Simulation summary

According to r2SCAN0, neutral Va_{Cs} (12-fold site) in trigonal Cs3O8ScV2 (P-3m1, trigonal) (28 atoms/cell) has a total magnetic moment per cell of 1 Bohr magnetons and a maximum local spin moment of 0.148 Bohr magnetons.

At the DFT-PBEsol level, Br_{Se} (next to 3 W) in hexagonal CrSe4W (P-6m2, hexagonal) (site fraction 1/16) (remark: doubtful: the moment doesn't fit the electron count, so bands are partly filled on this k-mesh) shows a total magnetic moment per cell of 0.621 Bohr magnetons and a maximum local spin moment of 0.163 Bohr magnetons.

According to r2SCAN+rVV10, N_{O} (site 3 of 3) in low-temperature AsLi3O4 (site fraction 1/16) has a total magnetic moment per cell of 1 Bohr magnetons and a maximum local spin moment of 0.573 Bohr magnetons.

According to DFT-PBE, Ge_{In} in a sheet of InSe (site fraction 1/24) (remark: doubtful) has a total magnetic moment per cell of 0.500 Bohr magnetons and a maximum local spin moment of 0.095 Bohr magnetons.

According to DFT (r2SCAN), Ba substituting for La in LaYScAlO6 (R3) (1 in 4) has a total magnetic moment per cell of 1 Bohr magnetons and a maximum local spin moment of 0.102 Bohr magnetons.

At the DFT (LDA) level, a vanadium-on-chromium substitution in orthorhombic CrO3 (Ama2, orthorhombic) (x_V = 12.5%) shows a total magnetic moment per cell of 1 Bohr magnetons and a maximum local spin moment of 0.675 Bohr magnetons.

According to WC, neutral Va_{N} (next to 3 Ge) in rhombohedral ordered Sn1.5Ge1.5N4 (R3, rhombohedral) (28 atoms/cell) (remark: doubtful) has a total magnetic moment per cell of 0.109 Bohr magnetons and a maximum local spin moment of 0.020 Bohr magnetons.

According to DFT-PBEsol, N_{C} in a sheet of C (site fraction 1/32) (remark: doubtful: the moment doesn't fit the electron count, so bands are partly filled on this k-mesh) has a total magnetic moment per cell of 0.556 Bohr magnetons and a maximum local spin moment of 0.061 Bohr magnetons.

According to DFT-PBEsol, neutral H_{i} in trigonal NiO6P2 (P-31m, trigonal) (27 atoms/cell) (remark: not the ground state) has a total magnetic moment per cell of 5 Bohr magnetons and a maximum local spin moment of 1.456 Bohr magnetons.

At the DFT-PBEsol level, a vanadium-on-silicon substitution (site 1 of 2) in monoclinic HfO8Si2Zr (Cm, monoclinic) (site fraction 1/6) shows a total magnetic moment per cell of 1 Bohr magnetons.

According to DFT-PBEsol, neutral Va_{In} (next to 4 As) in trigonal As5Ga4In2Sb (P3m1, trigonal) (36 atoms/cell) (remark: doubtful: the moment doesn't fit the electron count, so bands are partly filled on this k-mesh) has a total magnetic moment per cell of 0.778 Bohr magnetons and a maximum local spin moment of 0.062 Bohr magnetons.

According to RPBE, As_{S} (next to 3 Cd and 1 Zn) in trigonal CdSSeZn (P3m1, trigonal) (site fraction 1/8) (remark: doubtful: the moment doesn't fit the electron count, so bands are partly filled on this k-mesh) has a total magnetic moment per cell of 0.771 Bohr magnetons and a maximum local spin moment of 0.194 Bohr magnetons.

At the LDA+U level, Cu_{Mg} in perovskite F3KMg (Pm-3m, cubic) (x_Cu = 25%) shows a total magnetic moment per cell of 1 Bohr magnetons and a maximum local spin moment of 0.733 Bohr magnetons.

According to DFT (r2SCAN), neutral Si_{Bi} in eulytine (Bi4O12Si3) (38 atoms/cell) has a total magnetic moment per cell of 1 Bohr magnetons and a maximum local spin moment of 0.340 Bohr magnetons.

According to DFT-PBEsol, B_{Si} in α-cristobalite O2Si (P4_12_12, tetragonal) (x_B = 12.5%) has a total magnetic moment per cell of 1 Bohr magnetons and a maximum local spin moment of 0.191 Bohr magnetons.

At the PBEsol+D3(BJ) level, Sb_{Se} (site 1 of 2) in β-NaFeO2-type GaLiSe2 (site fraction 1/16) shows a total magnetic moment per cell of 1 Bohr magnetons and a maximum local spin moment of 0.626 Bohr magnetons.

According to revPBE, Sn_{Bi} in rhombohedral BiLi2NbO6 (R-3, rhombohedral) (site fraction 1/4) has a total magnetic moment per cell of 1 Bohr magnetons and a maximum local spin moment of 0.073 Bohr magnetons.

According to DFT-PBE, neutral Va_{Y} (site 2 of 2) in monoclinic NbO8TaY2 (C2, monoclinic) (24 atoms/cell) (remark: doubtful: the cell isn't fully relaxed) has a total magnetic moment per cell of 1.67 Bohr magnetons and a maximum local spin moment of 0.190 Bohr magnetons.

According to DFT-PBE, C substituting for N (site 5 of 6) in YSc3Al2N6 (P3m1) (5.56% C) (remark: doubtful) has a total magnetic moment per cell of 0.092 Bohr magnetons and a maximum local spin moment of 0.027 Bohr magnetons.

At the DFT-PBE level, As_{Te} in tetragonal Ga2S2Te (I4_1md, tetragonal) (x_As = 25%) shows a total magnetic moment per cell of 1 Bohr magnetons and a maximum local spin moment of 0.355 Bohr magnetons.

At the DFT-PBEsol level, neutral Va_{Cs} in trigonal C2Cs2Pt (P-3m1, trigonal) (30 atoms/cell) shows a total magnetic moment per cell of 0.996 Bohr magnetons and a maximum local spin moment of 0.101 Bohr magnetons.

According to DFT (LDA), Co substituting for Ru in RuAsP (Pmn21) (1 in 8) (remark: doubtful: the moment doesn't fit the electron count, so bands are partly filled on this k-mesh) has a total magnetic moment per cell of 0.785 Bohr magnetons and a maximum local spin moment of 0.484 Bohr magnetons.

At the DFT (r2SCAN) level, Al_{Ge} in orthorhombic GeN4SiSn (Imma, orthorhombic) (site fraction 1/4) (remark: doubtful: the moment doesn't fit the electron count, so bands are partly filled on this k-mesh) shows a total magnetic moment per cell of 0.841 Bohr magnetons and a maximum local spin moment of 0.079 Bohr magnetons.

According to revPBE+D3, C_{N} (site 2 of 2) in beta-N4Si3 (x_C = 6.25%) has a total magnetic moment per cell of 1 Bohr magnetons and a maximum local spin moment of 0.550 Bohr magnetons.